First-principles data

| Crystal | Space group | Theory | Result |
|---|---|---|---|
| GaRuCoMn | No. 216 | r2SCAN meta-GGA | imaginary part of the dielectric constant due to interband transitions at 3 eV 26; imaginary part of the dielectric constant due to interband transitions at 5 eV 7.9 |
| CeKSe₂ | No. 166 | r2SCAN+rVV10 shifted to the HSE06 gap | n(0) 2.07; high-frequency dielectric constant ε_∞ 4.27; real part of the complex refractive index at 589 nm 2.13; double refraction at long wavelengths 0.109; birefringence Δn at 589 nm 0.129; V_d 21 |